RPBE//r2SCAN+rVV10 run on α-cristobalite SiO2(101) with 4.9 Si-H per nm², etch step (*O)3SiH + H2O(g) → (*O)3Si(OH) + H2(g) (H2O replacing H), simulation cell of 1.63 nm² (remark: r2SCAN+rVV10 missed its lab check on barriers) finished: activation barrier (from the adsorbed state) = 1.67 eV, transition-state energy (relative to the separated reactants) = 1.74 eV, reverse barrier (from the adsorbed products) = 2.48 eV, overall barrier (largest rise from any state to a later one, desorption included) = 1.74 eV